Simulation summary

2×1-reconstructed Ge(001), otherwise Cl-terminated, reaction BCl3(g) → BCl2* + Cl* (dissociative adsorption) at the two atoms of one dimer (bare Ge and bare Ge), 2.56 nm² cell | transition-state theory on HSE06-D3(BJ)//r2SCAN+rVV10 with a ωB97M-V cluster correction (remark: r2SCAN+rVV10 missed its lab check on barriers; a barrierless path may exist) | log10 of the rate of crossing the barrier in s⁻¹ (from the gas at 1 Torr, per free site, 300 °C) 4.2 | log10 of the rate of crossing the barrier in s⁻¹ (from the gas at 1 Torr, per free site, 400 °C) 3.8 | log10 of the rate of crossing the barrier in s⁻¹ (from the gas at 1 Torr, per free site, 500 °C) 3.5 | log10 of the rate constant of crossing the barrier in s⁻¹ (from the adsorbed state, 300 °C) 9.7 | log10 of the rate constant of crossing the barrier in s⁻¹ (from the adsorbed state, 400 °C) 10.0 | log10 of the rate constant of crossing the barrier in s⁻¹ (from the adsorbed state, 500 °C) 10.3
interstitial H in amorphous In-Mg oxide (In:Mg = 5:1), 145-atom sample no. 2 | HSE06 (remark: a learned potential made the glass; the activation energy is too high, to judge by measurements on In-Ga-Zn oxides) | long-range migration barrier from the deepest site (charge +1) 1.50 eV
InGaZnO4 (amorphous, quench rate = 3 K/ps), Zn atom (bonded to 5 O; 3.53 Å from the defect) at an O vacancy holding one H (charge +1; as H on metal; the missing O was bonded to 2 In and 2 Zn; nearest metals Zn at 1.9 Å, In at 2.0 Å, Zn at 2.3 Å, In at 2.4 Å and Ga at 3.4 Å) | r2SCAN (remark: such values missed their lab check; a learned potential made the glass) | quadrupole coupling C_Q of ⁶⁷Zn 17.8 MHz | field-gradient asymmetry η 0.51
zircon (ZrSiO4), molybdenum-for-zirconium substitution (MoZr) | r2SCAN with HSE06 band edges | zero phonon line (electron capture at charge +1) 3.31 eV | relaxation energy (electron capture at charge +1) 1.45 eV | mean phonon energy (electron capture at charge +1) 64 meV | lower bound on the Huang Rhys factor (electron capture at charge +1) 22.5 | classical barrier to nonradiative capture (electron capture at charge +1) 0.60 eV | emission width at 300 K (electron capture at charge +1) 0.78 eV
β-Si3N4(10-10) with 4.5 NH2 and 4.5 NH per nm², etch step (*N)2SiF2 + HF(g) + H2O(g) → (*N)SiF3 + *NH + H2O(g) (HF breaking the Si-N back bond, with H2O as the proton's relay; once the site has reacted with 1 HF), 1.32 nm² cell | r2SCAN+rVV10 | zero-point correction to the activation barrier (from the adsorbed state) -0.02 eV | zero-point correction to the transition-state energy (relative to the separated reactants) 0.16 eV | zero-point correction to the co-adsorption energy of both molecules before reaction 0.18 eV | zero-point correction to the reaction energy (from the separated reactants to the separated products) 0.12 eV
amorphous In-Ga-Zn oxide (In:Ga:Zn = 3:2:1), O atom (bonded to 1 In, 2 Ga and 1 Zn; 2.28 Å from the defect) at an O vacancy holding one H (charge +1; as H on metal; the missing O was bonded to 1 In, 2 Ga and 1 Zn; nearest metals Ga at 1.8 Å, In at 2.0 Å, Ga at 2.6 Å, Zn at 3.1 Å and Ga at 3.2 Å) | LAK on r2SCAN geometries (remark: such values missed their lab check; a learned potential made the glass) | quadrupole coupling C_Q of ¹⁷O 1.98 MHz
β-Ga2O3 [C2/m], chromium-for-gallium substitution (CrGa), octahedral Ga site, charge +1, 2 unpaired electrons, no free-carrier scattering, 1e20 defects/cm³ | PBEsol (partly with r2SCAN force constants) + T-matrix and Boltzmann transport (remark: the same calculation in r2SCAN missed its lab check on dopants that give free carriers; the defect's scattering is probably a little low; leaves out scattering by the defect's spin or reorientation; the change in the bonds probably reaches beyond the atoms calculated; sensitive to a small gap between the defect's levels) | mean phonon-defect scattering rate (1.5 THz) 2.4 ns⁻¹ | mean phonon-defect scattering rate (2 THz) 11 ns⁻¹ | mean phonon-defect scattering rate (3 THz) 45 ns⁻¹ | mean phonon-defect scattering rate (4 THz) 41 ns⁻¹ | mean phonon-defect scattering rate (6 THz) 57 ns⁻¹
SiH3N(CH3)2 adsorbed on Si-terminated IrSi(011) (axes b < a < c) precovered with 2.5 CH2CHCH2 per nm², 1.57 nm² cell | RPBE//rev-vdW-DF2 (remark: the same calculation in rev-vdW-DF2 missed its lab check on clean surfaces; the layer rearranges into a higher form than its reference, and a lower one may exist; it may split as it lands) | adsorption energy (negative if bound) 1.34 eV
reaction Rh(EtCp)(CO)2(g) + 2 CH3OH(g) → Rh(s) + EtCpH(g) + 1/20 cyclo[C(CHCH3)CHCHCHCH](g) + 2 CO2(g) + 33/20 CH4(g), EtCpH: 1-ethylcyclopentadiene | ωB97M-V with measured sublimation enthalpies (remark: this method missed its lab check) | reaction enthalpy at 298 K -2.53 eV
InAl3P4 [P-43m], interstitial Cr, an ordered alloy | r2SCAN with HSE06 band edges (remark: a lower state may be missing) | zero phonon line (electron capture at charge +2) 2.06 eV | relaxation energy (electron capture at charge +2) 0.23 eV | emission width at 300 K (electron capture at charge +2) 0.28 eV
Co(acac)3 adsorbed on Si-terminated CoSi2(111) precovered with 2.0 N(CH3)2 per nm², 1.49 nm² cell, acac: acetylacetonate | optB88-vdW//rev-vdW-DF2 (remark: the same calculation in rev-vdW-DF2 missed its lab check on clean surfaces; it binds differently on the clean surface) | change in adsorption energy from the clean surface (positive if weaker) -0.25 eV
alpha-quartz SiO2 [P3221], complex of a gallium-for-silicon substitution and a gallium-for-silicon substitution (GaSi–GaSi), charge -1, spin 1/2, about C1 symmetry, nucleus: O with 2 Ga at 1.90 to 1.92 Å, with the most spin | PBEsol on HSE06 geometries | isotropic ¹⁷O hyperfine coupling a -24.9 MHz | axial ¹⁷O hyperfine coupling b (A∥ = a + 2b) -111 MHz | quadrupole coupling eQVzz/h of ¹⁷O -11.0 MHz | net spin on the atom (in its Voronoi cell) 0.771 electrons
amorphous indium gallium zinc oxide with an atomic ratio of In:Ga:Zn = 1:1:2, O atom (neighbours Ga at 1.94 Å (which has 4 O), In at 2.10 Å (5 O), In at 2.16 Å (6 O); 1.68 Å from the defect) at an O vacancy (charge +2; the missing O was bonded to 4 In; nearest metals In at 2.3 Å, In at 2.4 Å, In at 2.4 Å, Zn at 2.8 Å and In at 3.3 Å) | r2SCAN (remark: not checked against measurements; a learned potential made the glass; includes a lasting rearrangement of the glass; without the cell's charged background, about 0.2 eV higher per unit of positive charge; with the core hole its sign may differ) | initial-state O 1s binding-energy shift (relative to its element's mean in the defect-free film) 0.04 eV | initial-state O 1s binding-energy shift (relative to the same atom without the defect) 0.29 eV
CH3 adsorbed on Ni-terminated δ-Ni2Si(100) (axes b < a < c) precovered with 13.4 Si per nm², 1.05 nm² cell | r2SCAN+rVV10//rev-vdW-DF2 (remark: the same calculation in rev-vdW-DF2 missed its lab check on clean surfaces; the surface itself rearranges) | adsorption energy (negative if bound) -3.17 eV | change in adsorption energy from the clean surface (positive if weaker) -1.02 eV
H2 adsorbed on Al/Ir-terminated IrAl(110) precovered with 8.8 Cl per nm², 1.02 nm² cell | rev-vdW-DF2 (remark: this method missed its lab check on clean surfaces; it may split as it lands) | change in adsorption energy from the clean surface (positive if weaker) -0.01 eV
aqueous [Zr(C2H3O2)2(OH)3]⁻, pentagonal bipyramidal, singlet, ligand bound by 4 carboxyl O; ligand, in any protonation state: acetate | ωB97M-V/SMD//B3LYP-D4 with 12 explicit outer waters | total intrinsic atomic orbital charge on the outer waters -0.42 e
amorphous oxide of In and Ga in the atomic ratio 1:1, O atom (bonded to 1 In and 2 Ga; 3.00 Å from the defect) at an O vacancy with one H 3.2 Å away (charge -1; as H on metal; the missing O was bonded to 1 In and 2 Ga; the metals nearest to the vacant site are In at 1.7 Å, Ga at 1.7 Å, Ga at 2.2 Å, Ga at 2.6 Å and Ga at 3.5 Å) | r2SCAN (remark: such values missed their lab check; a learned potential made the glass; metals trap two of the electrons, and in HSE06 such forms are almost never as stable as charge +1; includes a lasting rearrangement of the glass) | quadrupole coupling C_Q of ¹⁷O 5.72 MHz | field-gradient asymmetry η 0.45
tetragonal TiSrO3, aluminum-for-titanium substitution (AlTi), net spin 1 μB at charge 0 and 0 μB at charge -1 | HSE06 (remark: one charge is never the lowest (negative U); depends on the cell's size; may include a distortion of the host itself; such barriers missed their lab check, and real ones can be far lower) | classical capture barrier from the configuration-coordinate curves (electron capture at charge 0) 0.82 eV
amorphous indium gallium zinc oxide with an atomic ratio of In:Ga:Zn = 1:4:1, O atom (bonded to 1 In, 1 Ga and 1 Zn; 2.67 Å from the defect) at an O vacancy holding one H (charge -1; as H on metal; the missing O was bonded to 3 Ga; nearest metals Ga at 1.6 Å, Ga at 1.7 Å, Ga at 2.1 Å, Ga at 3.4 Å and Ga at 3.5 Å) | HSE06 on r2SCAN geometries (remark: such values missed their lab check; a learned potential made the glass; metals trap two of the electrons, and in HSE06 such forms are almost never as stable as charge +1) | quadrupole coupling C_Q of ¹⁷O 5.53 MHz
clean cubic TaN(100) in a distorted geometry, C atom (bonded to 2 H, C and Ga, and to Ta of the surface) of intact adsorbed GaEt3, coverage 0.65 per nm² | r2SCAN+rVV10 (remark: the thin slab distorts; the surface is metastable, as it has a lower form) | bond length C-H 1.10 Å | bond length C-C 1.53 Å | bond length C-Ga 2.08 Å | bond length C-Ta (to the surface) 2.70 Å | height above the adsorbate-free surface's top heavy atom 2.0 Å
NH3 on RuAl(110) with mixed Al/Ru termination, 1.01 nm² cell | harmonic free energies on r2SCAN+rVV10//rev-vdW-DF2 (remark: not checked against measurements; rough, and ignores reactions) | equilibrium coverage (200 °C, under 10 Pa of NH3) 1.0 per nm² | equilibrium coverage (300 °C, under 10 Pa of NH3) 0.0 per nm² | equilibrium coverage (400 °C, under 10 Pa of NH3) 0.0 per nm²
orthorhombic TiSi2 [Fddd], randomly distributed Al_Si substitutional defects, 6.2 per 100 lattice sites, or 9% of the Si sites | r2SCAN on PBEsol geometries | rough share of the projected density of states at the Fermi level (on Ti) 83 % | rough share of the projected density of states at the Fermi level (on Si) 15 % | rough share of the projected density of states at the Fermi level (on Al) 2 %
(111) face of bare palladium, ordered monolayer of the phosphonic acid C10H6F17O3P (R-PO(OH)2 → RPO3H* + ½ H2, R = 1H,1H,2H,2H-perfluorodecyl) | optB88-vdW on rev-vdW-DF2 geometries (remark: not checked against measurements; r2SCAN+rVV10's magnetism here may be an artefact; a small difference, which magnifies errors; at one density or more, without spin, though the layer may be magnetic) | reaction energy per added molecule (on going from 2.54 to 3.05 per nm², negative if favourable) -3.0 eV
monoclinic HfO2 [P21/c], Sn on Hf's site next to interstitial H, net spin 1 μB at charge -2 and 0 μB at charge -3 | DD-r2SCAN (remark: one charge is never the lowest (negative U); the pair isn't bound at some charges; such barriers missed their lab check, and real ones can be far lower) | classical capture barrier from the configuration-coordinate curves (electron capture at charge -2) 0.05 eV | Marcus capture barrier (electron capture at charge -2) 0.03 eV